Calculated properties

According to r2SCAN, Mo at the Σ7(321)[-111] symmetric tilt GB in fcc Rh (1.23 solutes per nm² of boundary) (remark: this method missed its lab check; the solute's site lies off the boundary plane) has a min. E_seg, E(most stable segregation site) − E(most stable site in bulk Rh) of -0.02 eV.
At the RPBE level, O diffusion along the coincidence interface of Rh(111) with TiN(001) (matched at 16:11 surface cells, rotated by 4.3°, TiN strained by 2.4% and -0.8%) (remark: the same calculation in r2SCAN missed its lab check; an idealized interface) shows a segregation energy referenced to the solute's lowest-energy site in bulk Rh (negative values favor segregation) of -1.97 eV.
According to RPBE, interfacial diffusion of O at the Rh(111)/β-Si3N4(0001) coincidence interface (25:3 heterointerface supercell, azimuthal angle 30°, misfit strain of 2% and 2% accommodated in Si3N4) (remark: the same calculation in r2SCAN missed its lab check; an idealized interface; metastable, as the host can rebuild around the defect) has a segregation energy referenced to the solute's lowest-energy site in bulk Rh (negative values favor segregation) of -2.63 eV.